Computed values

Crystal & Symmetry & Case & Functional & Remark & Result \\
\hline
Mo3RuIrPt & Amm2 & -1.2% uniaxial strain along [001] & r2SCAN & doubtful & E(ε) − E(0) 2.476 meV per atom \\
tetragonal Mn4Pt4Fe & I4/mmm, #139 & - & PET-OMat-S (machine-learned potential) & - & elastic constant C44 162.4 GPa; Poisson's ratio from the Hill-averaged bulk and shear moduli 0.277; longitudinal acoustic velocity (polycrystalline average) 4.825 km/s; polycrystalline transverse sound velocity 2.679 km/s; θD from elastic constants 378.5 K \\
tetragonal Ta2LaGe2 & I4/mmm, #139 & - & TASK & - & electronic density of states near the Fermi level (within about 0.2 eV) 0.262 states/eV per atom \\
orthorhombic Al2In3P2As3 & Imm2, #44 & - & PET-MAD-S 1.6+D3(BJ) (machine-learned potential) & - & wavenumber of the lowest-lying optical phonon at the Brillouin zone centre (negative if imaginary) 48.23 cm-1 \\
NaRhCl6 & R-3 & - & r2SCAN & - & calculated bandgap energy 0.0 eV \\
hexagonal Ga2Pt4TaSc & P-6m2, #187 & - & HSE12s+SOC & - & average volume per atom 16 Å³ per atom \\
MnFeGe & Pmmn & +2.4% biaxial strain in the (001) plane & PBEsol & - & calculated bandgap energy 0.0 eV \\
orthorhombic Pd2PtCo & Pmmm, #47 & - & HSEsol & - & calculated bandgap energy 0.0 eV \\
SrNa2S2 & P-3m1 & on the lattice of SrAg2S2 & r2SCAN & - & calculated Eg (direct) 4.026 eV \\
Co6BGa2 & P-62m & - & vdW-DF-cx & - & net spin moment 0.7 μ_B/atom \\
rhombohedral Ti2Hf2CaSr2BaO12 & R3m, #160 & - & DD-RSH-CAM & - & calculated Eg (direct) 5.195 eV \\
tetragonal Rh2PuSi2 & I4/mmm, #139 & under biaxial strain of +3% in the (100) plane, other dimensions fixed & rVV10 & not the ground state & electronic density of states near the Fermi level (within about 0.2 eV) 1.162 states/eV per atom; near-EF spin polarization 62.71 %; maximum local spin moment 5.094 μ_B \\